Calculated properties

Q: What does r2SCAN give for BaFeO$_{3}$ [I4/mmm]?
A: The calculated band gap is 0.0 eV.

Q: What does r2SCAN give for GaI$_{2}$SiY$_{2}$ [P3m1]?
A: The volume is 29 Å³/atom.

Q: What does r2SCAN give for AcGaN$_{2}$ [P2$_{1}$2$_{1}$2$_{1}$]?
A: The calculated band gap is 2.5 eV.

Task: estimate the r2SCAN result for Ca2NiS [Cmcm].
Answer: plasma frequency along a 2.32 eV, plasma frequency along b 0.35 eV and plasma frequency along c 2.82 eV